Sn₃Ge₃N₈ (P6̄) was studied in GGA-PBE (remark: doubtful: it includes the strain energy of another functional's geometry), where its formation enthalpy equals 0.22 eV atom⁻¹.
Within GGA-PBE, the (010) surface of LiCoF4 (P21/c) (4.8 Å film) (remark: not the ground state) is found to have a largest atomic spin magnetic moment of 2.837 Bohr magnetons.